Mg on Ga's site in Ca5Ga6O14 in Cmc21 (site 8b at 0.24 0.1 0.27) was studied in r²SCAN with HSE06 band edges, where its full width at half maximum of the emission band at room temperature for electron capture at charge 0 equals 0.68 eV.